DFT results

crystal & space group & theory & result \\
\hline
MgAlC (magnesium aluminum carbide) & R-3m & r²SCAN+rVV10 & main component V$_{zz}$ of the EFG tensor at Mg -0.82 ×10²¹ V/m²; EFG asymmetry parameter η at the Mg site 0.00; Mg NQCC (absolute value) 3.94 MHz; highest nuclear quadrupole resonance frequency of magnesium 1.18 MHz; main component V$_{zz}$ of the EFG tensor at Al 2.70 ×10²¹ V/m²; EFG asymmetry parameter η at the Al site 0.00 \\
MnPt$_5$ intermetallic & C2/m & r2SCAN & DOS(E$_F$) 1.05 per eV per atom \\
Fe$_9$ZnGe$_2$ (iron zinc germanide) & I4/mmm & r2SCAN & shortest Fe–Fe bond length 2.53 Å; first-neighbor distance r(Fe–Ge) 2.53 Å; first-neighbor distance r(Fe–Zn) 2.53 Å \\
La8Sb3PTe4 & R-3m & r²SCAN+rVV10 & N_5d(E$_F$) of La in states/(eV·La atom) 0.67; N_4f(E$_F$) of La in states/(eV·La atom) 0.11; N_5s(E$_F$) of Sb in states/(eV·Sb atom) 0.002; N_5p(E$_F$) of Sb in states/(eV·Sb atom) 0.079; N_3p(E$_F$) of P in states/(eV·P atom) 0.046; N_5s(E$_F$) of Te in states/(eV·Te atom) 0.003 \\